First-principles data

Formula & Symmetry & Case & Functional & Remark & Result \\
\hline
monoclinic HfO2 & - & defect pair of a Sr dopant on a Hf site and a F dopant on an O site & DFT-HSE06 & the host may rearrange around F_O–Sr_Hf(+2); a lower state of F_O–Sr_Hf(+2) may be missing; the host may rearrange around Sr_Hf(+2) & binding energy (positive if they attract) (Fermi level at the host's own trapped hole's level) 0.14 eV \\
baddeleyite (ZrO2) & - & defect pair of a Sc dopant on a Zr site and a Ca dopant on a Zr site & DFT-r2SCAN & the host may rearrange around Ca_Zr–Sc_Zr(0); the host may rearrange around Ca_Zr(0) & binding energy (positive if they attract) (Ca_Zr(0) + Sc_Zr(0) → Ca_Zr–Sc_Zr(0)) 0.69 eV \\
diamond-cubic Ge & Fd-3m & Sb on Ge's site next to a vacancy of Ge & DFT-HSE06 & - & binding energy (positive if they attract) (Fermi level at the valence band's top) 0.88 eV; binding energy (positive if they attract) (Fermi level at mid-gap) 1.20 eV; binding energy (positive if they attract) (Fermi level at the conduction band's bottom) 1.57 eV; binding energy (positive if they attract) (between neutral defects) 1.63 eV \\
hexagonal La2O3 & - & defect pair of a Sr dopant on a La site and a Hf dopant on a La site & DFT-HSE06 & - & binding energy (positive if they attract) (Hf_La(+1) + Sr_La(0) → Hf_La–Sr_La(+1)) 0.47 eV; binding energy (positive if they attract) (Hf_La(+1) + Sr_La(-1) → Hf_La–Sr_La(0)) 0.20 eV \\
diamond cubic Si & Fd-3m & vacancy of Si next to interstitial Li & DFT-HSE06 & the atom fills the vacancy & binding energy (positive if they attract) (Fermi level at mid-gap) 0.91 eV; binding energy (positive if they attract) (between neutral defects) 1.49 eV \\
low quartz (SiO2) & - & defect pair of a K interstitial and a C dopant on an O site & DFT-HSE06 & the host may rearrange around K_i(-1) & binding energy (positive if they attract) (Fermi level at the conduction band's bottom) 1.01 eV \\
α-Al2O3 & - & defect pair of a N dopant on an O site and a Ge dopant on an Al site & DFT-HSE06 & - & binding energy (positive if they attract) (Fermi level at mid-gap) 1.37 eV; binding energy (positive if they attract) (between neutral defects) 4.38 eV \\
HfZrO4 & Pc & Ga on Hf's site next to Mg on Hf's site, an ordered alloy & DFT-r2SCAN & - & binding energy (positive if they attract) (Ga_Hf(-1) + Mg_Hf(-2) → Ga_Hf–Mg_Hf(-3)) -0.19 eV \\
3C-SiC & F-43m & defect pair of a P dopant on a Si site and antisite C on the Si sublattice & DFT-r2SCAN & - & binding energy (positive if they attract) (C_Si(0) + P_Si(+1) → C_Si–P_Si(+1)) 0.01 eV \\
β-Si3N4 & P63/m & C on Si's site next to interstitial O & DFT-HSE06 & C_Si–O_i(0) can rearrange into a lower defect; C_Si–O_i can rearrange into a lower defect & binding energy (positive if they attract) (between neutral defects) 1.55 eV \\
monoclinic Ga2O3 & - & defect pair of a C dopant on an O site and an Al dopant on a Ga site & DFT-HSE06 & - & binding energy (positive if they attract) (Al_Ga(0) + C_O(0) → Al_Ga–C_O(0)) -0.51 eV; binding energy (positive if they attract) (Al_Ga(0) + C_O(-1) → Al_Ga–C_O(-1)) -0.58 eV; binding energy (positive if they attract) (Al_Ga(0) + C_O(-2) → Al_Ga–C_O(-2)) -0.54 eV \\
GaN & - & defect pair of the N self-interstitial and an O dopant on a N site & DFT-HSE06 & O_N–N_i(-2) has rearranged away from the named sites & binding energy (positive if they attract) (O_N(+1) + N_i(-1) + 2 e⁻ → O_N–N_i(-2)) 2.16 eV \\
AlN & - & defect pair of a Li dopant on an Al site and a C dopant on a N site & PBE0 & C_N–Li_Al(+2) has rearranged away from the named sites; C_N–Li_Al can rearrange into a lower defect & binding energy (positive if they attract) (C_N(+1) + Li_Al(+1) → C_N–Li_Al(+2)) 4.30 eV \\